Simulation summary

Formula, Space group, System, Functional, Remark, Result
acetic acid adsorbed on bare monoclinic HfO2(-111), -, "coverage 0.76 per nm², reacted: split into C2H3O2 (on Hf) and H (on O), 1 O-H bond opened", r2SCAN+rVV10, other products may be lower, reactive adsorption energy from the gas (negative if exothermic) -2.98 eV
interstitial nitrogen at the coincidence interface joining Si-terminated CoSi2(111) and Ta-terminated WC-type TaN(0001), -, "area per solute 0.86 nm², supercell with 7:12 surface cells, rotation angle 10.9°, in-plane strains in TaN of -2.2% and -2.2%", RPBE, "not checked against measurements; an idealized interface, with no sites tried inside the TaN", energy of the solute at its most stable segregation site minus that at an interstitial site in bulk CoSi2 -2.29 eV
gaseous AlMe2(OH2)⁺, -, "singlet, cation of: aquadimethylaluminium", ωB97X-D3(BJ), -, zero point energy (ZPE) 2.652 eV
non-crystalline Ga2O3, -, "O atom (of a hydroxyl; neighbours Ga at 1.85 Å (which has 4 O), Ga at 2.10 Å (5 O); H at 0.978 Å; 0.98 Å from the defect) at interstitial H (charge -1; as a hydroxyl; nearest metals Ga at 2.4 Å, Ga at 2.6 Å, Ga at 2.7 Å, Ga at 2.8 Å and Ga at 2.9 Å)", LAK on r2SCAN geometries, "such values missed their lab check; a learned potential made the glass; metals trap two of the electrons, and in HSE06 such forms are almost never as stable as charge +1; includes a lasting rearrangement of the glass; the sign means little, as η is near 1", electric quadrupole coupling constant C_Q of the O-17 nucleus -5.58 MHz; quadrupolar asymmetry parameter η_Q 0.82
wurtzite AlN with 16.7% Mg and 8.33% Ta on the cation sublattice, -, "film orientation (0001), -2% biaxial strain, Al36Mg8Ta4N48 simulation cell, one quasi-random structure", DFT-r2SCAN, the same calculation in r2SCAN+rVV10 missed its lab check, ion-clamped dielectric constant perpendicular to c 4.53; ε_∞ parallel to c 4.78
one Ta atom on free-standing monolayer 1H-MoSe2 with one Se vacancy in the upper face, -, where it lands from below, r2SCAN+rVV10, this method missed its lab check, z (mid-plane of the sheet = 0) -3.53 Å
Σ3 (112)[1-10] symmetric tilt CSL boundary in CsCl-type IrAl with Ir substituted by Ru, -, "most compressed Ir substitutional site, solute coverage 1/0.88 nm⁻²", DFT-r2SCAN, not checked against measurements, E_seg vs. substitutional solute in bulk IrAl (E_seg < 0: segregation favored) 0.17 eV
Al3YN4, "Cm, No. 8", "Si at the Y position, alloy with an ordered atomic arrangement", DFT-r2SCAN, -, Bader charge on Si for defect charge state q = +1 3.13 e
non-crystalline InGaZnO4, -, "Ga atom (bonded to 5 O and 1 H; to 5 O without the defect; 1.84 Å from the defect) at an O vacancy holding two H (charge 0; as two H on metals; the missing O was bonded to 1 In, 1 Ga and 1 Zn; nearest metals Ga at 1.8 Å, Zn at 2.2 Å, In at 2.3 Å, Zn at 2.8 Å and Ga at 3.6 Å)", LAK on r2SCAN geometries, such values missed their lab check; a learned potential made the glass; includes a lasting rearrangement of the glass, C_Q (e²qQ/h) of ⁷¹Ga -11.1 MHz
"aqueous conversion of [SbF(OH)4]²⁻ (distorted square pyramidal, singlet) to [SbOF(OH)2]²⁻ (seesaw, singlet)", -, stoichiometry completed with H₂O(l), ωB97M-V/SMD//B3LYP-D4 with no outer waters, not checked against measurements, ΔG°(25 °C) 1.2 kJ/mol
TaN (tantalum(III) nitride), "P-6m2, No. 187", "WC-type, uniaxial tension along [0001], other stress components relaxed", DFT-PBEsol, -, tensile Cauchy stress σ at a strain of 1% 7.78 GPa; tensile Cauchy stress σ at a strain of 2.5% 18.7 GPa; tensile Cauchy stress σ at a strain of 5% 35.4 GPa; tensile Cauchy stress σ at a strain of 7.5% 50.3 GPa; tensile Cauchy stress σ at a strain of 10% 63.5 GPa; tensile Cauchy stress σ at a strain of 12.5% 75.1 GPa
gaseous InH2(OMe)⁻, -, "doublet, anion of: dihydrido(methoxo)indium", ωB97X-D3(BJ), -, Hirshfeld spin on the OMe ligand 0.07
zinc-blende carborundum, -, La at the C position, DD-RSH-CAM, this charge state isn't settled, nearest-neighbor La-Si distance (charge state +5) 2.64 Å; off-center displacement of La (charge state +5) 0.30 Å; nearest-neighbor La-C distance (charge state +4) 2.63 Å; off-center displacement of La (charge state +4) 0.55 Å; nearest-neighbor La-Si distance (charge state +3) 2.53 Å; off-center displacement of La (charge state +3) 0.92 Å
a-Si3N4 with an areal density of 4.3 per nm² for NH2 and 4.3 per nm² for NH, -, "reaction [C5H7O2]* + Hf(MeCp)2Me2 → Me* + [C5H7O2]Hf(MeCp)2Me (Hf(MeCp)2Me2 = dimethylbis(methylcyclopentadienyl)hafnium) at a full inhibitor layer of acetylacetone (enol) (bound by Hacac + NH2* → C5H7O2* + NH3; 3.4 per nm²), cell footprint 1.16 nm², gas pressure set to 10 Pa", transition-state theory on HSE06-D3(BJ)//r2SCAN+rVV10, "not checked against measurements; from a constrained structure, not a true saddle; its edge-sharing tetrahedra may be unusually reactive; one patch of a glass that a learned potential made; the slab has a lower form; with estimated vibrations", "activation energy for reaction out of the adsorbed state from the Arrhenius equation at 250 °C 4.41 eV; log10 of the first-order rate constant for reaction of the adsorbed species, in s⁻¹, at 250 °C -31.2; log10 of the probability of reaction per gas-surface collision at 250 °C -43.0"
clean W(110), -, "N atom (bonded to 2 C and Hf) of intact adsorbed Hf(NMe2)4, surface concentration Γ = 0.88 nm⁻²", r2SCAN on r2SCAN+rVV10 geometries, "at best metastable, as a reacted form is lower; the hole is probably overscreened in this small cell; a charge-transfer final state, so the main line may lie higher", "Bader atomic charge q(N) in the core-hole final state, hole charge counted -1.19 e; core-hole-induced increase in the adsorbate's Bader electron count (overestimates CT) 0.71"
near-interface N dangling bond back-bonded to two Al and one Ga for SiO2 on polar Al0.25Ga0.75N faces, -, "0.8 Å into the Al0.25Ga0.75N from interface 2, the N face, (000-1), of Al0.25Ga0.75N against SiO2, total charge 0, reaction: N• + H2 → N-H + H", r2SCAN + transition-state theory with a kT/h prefactor, one path at one site in one model; not checked against measurements, zero-point-corrected log10 of the reverse reaction rate in s⁻¹ at 125 °C 6.5; zero-point-corrected log10 of the reverse reaction rate in s⁻¹ at 400 °C 9.4